- CuSiSbS (R3m): PBEsol volume 21.3 Å³ per atom